Within r²SCAN+rVV10, the reaction N2H4 → NHNH2* + H* (dissociative adsorption) on bare monoclinic ZrO2(-111) (1.33 nm² cell) is found to have a length of the new H-O bond in the product of 0.98 Å and a length of the new N-Zr bond in the product of 2.09 Å. The hafnium–sulfur complex (Hf_Si–S_O) in quartz (SiO2) [P3221] (+1 charge state, S = 1/2, symmetry close to C1) was studied in r²SCAN on HSE06 geometries, where its net spin on all the Hf atoms equals -0.01 electrons, its net spin on all the O atoms equals 0.15 electrons, its net spin on all the S atoms equals 0.85 electrons and its net spin on all the Si atoms equals 0.00 electrons. An O atom (bonded to 2 Ga and 1 Zn; 3.05 Å from the defect) at an O vacancy (charge 0; the missing O was bonded to 2 Ga and 1 Zn; nearest metals Ga at 1.5 Å, Ga at 1.6 Å, Zn at 1.6 Å, Zn at 3.7 Å and Ga at 3.8 Å) in amorphous Ga-Zn mixed oxide with a molar Ga-to-Zn ratio of 2:1 was studied in LAK on r²SCAN geometries (remark: such values missed their lab check; a learned potential made the glass), where its quadrupole coupling C_Q of ¹⁷O equals -4.02 MHz. vacancy-compensated Sc-doped Hf0.5Zr0.5O2 in the antipolar Pbca structure, 12.5% Sc on cation sites, 3.12% V_O on O sites (Hf14Zr14Sc4O62 SQS supercell, one configuration, matched to the polar phase's (001) plane at -2% biaxial strain, own lowest-energy orientation) was studied in r2SCAN meta-GGA (remark: not checked against measurements), where its shortest edge of the pseudocubic cell equals 4.953 Å, its middle edge of the pseudocubic cell equals 5.130 Å and its longest edge of the pseudocubic cell equals 5.240 Å. one sulfur atom introduced into the amorphous TiSi structure (averaged over structural models, ZPE neglected) was studied in r2SCAN meta-GGA (remark: not checked against measurements; a site's energy may be too low, if the glass itself settled; a most stable site has a host atom moved to another place, and a lower one may have been missed; one hop may have a higher saddle; an unconverged hop may be higher; for H in metallic glasses such barriers are mostly above the measured ones; a learned potential made the glass), where its activation energy of diffusion equals 2.86 eV. An In atom (bonded to 6 O at 2.08 to 2.44 Å) (the higher in coupling of 2 such) in amorphous In-Ga mixed oxide with a molar In-to-Ga ratio of 2:1 (non-defective cell, melt-quench realization 6) was studied in r2SCAN meta-GGA (remark: such values missed their lab check, which had only other elements; a learned potential made the glass; the sign means little, as η is near 1), where its quadrupole coupling C_Q of ¹¹⁵In equals 281 MHz and its field-gradient asymmetry η equals 0.91. Within DFT (PBEsol), the band of the bend of GeH bonded to three Ge (2 modes per cell) at the reacting site after the step PH3(g) → PH2* + H* (at the two atoms of one dimer (bare Ge and bare Ge)) on clean Ge(001)-(2×1) surface (2.6 nm² supercell) (remark: the product may have lower forms) is found to have a harmonic wavenumber (intensity-weighted mean) of 530 cm-1. An O atom (bonded to 1 In and 3 Zn at 2.01 to 2.13 Å) in amorphous In-Zn mixed oxide with a molar In-to-Zn ratio of 1:3 (non-defective cell, melt-quench realization 5) was studied in HSE06 on r²SCAN geometries (remark: such values missed their lab check; a learned potential made the glass; the sign means little, as η is near 1), where its quadrupole coupling C_Q of ¹⁷O equals 1.39 MHz. An antimony-on-boron substitution in cubic BAs [F-43m] (ground-state structure at each charge state q) was studied in r2SCAN meta-GGA (remark: not checked against measurements), where its relaxation volume (charge +2, Fermi level at the valence band top) equals 26.1 Å³, its relaxation volume (charge +2, Fermi level at the conduction band bottom) equals 23.9 Å³, its slope of the formation energy with tensile biaxial strain in the (001) plane (charge +2, Fermi level at the valence band top) equals -353 meV/% and its slope of the formation energy with tensile strain under uniaxial stress along [110] (charge +2, Fermi level at the valence band top) equals -174 meV/%. The recoil ejection of N from the surface of initially adsorbate-free Mo(110) slab with N added at an areal density of 4.8 nm⁻² (nitrogen at the very top of the slab, attached through 3 N–Mo bonds, recoiling perpendicularly outward, 0 K, 0.84 nm² cell) was studied in r²SCAN molecular dynamics (remark: not checked against measurements), where its outward kinetic energy left to the N once it has escaped (estimated after a recoil of 7.613 eV) equals 0.13 eV and its outward kinetic energy left to the N once it has escaped (estimated after a recoil of 10.32 eV) equals 3.01 eV. Within r²SCAN on r²SCAN+rVV10 geometries, a C atom (in a molecule with no bond to the surface; bonded to 2 O and C) of intact adsorbed acetic acid on a-Si3N4 with 4.3 NH2/nm² and 4.3 NH/nm² (coverage 0.86 × 10¹⁴ cm⁻²) (remark: one small patch, and a learned potential made the glass; the surface is metastable, as it has a lower form) is found to have a Bader charge of C (ground state) of 1.63 e. An In atom (bonded to 6 O; 3.91 Å from the defect) at an O vacancy with one H 2.1 Å away (charge -1; as H on metal; the missing O was bonded to 3 In and 1 Zn; the metals nearest to the vacant site are In at 1.6 Å, In at 1.8 Å, Zn at 2.4 Å, In at 2.8 Å and In at 3.5 Å) in amorphous phase of In-Ga-Zn-O with 10:1:1 cation stoichiometry was studied in r2SCAN meta-GGA (remark: such values missed their lab check, which had only other elements; a learned potential made the glass; it may ionize in a larger cell; metals trap two of the electrons, and in HSE06 such forms are almost never as stable as charge +1), where its quadrupole coupling C_Q of ¹¹⁵In equals -310 MHz and its field-gradient asymmetry η equals 0.59.